Simulation summary

AgInTe2(110) slab (I-42d), 9.1 Å thick / PBE / ionisation energy 5.19 eV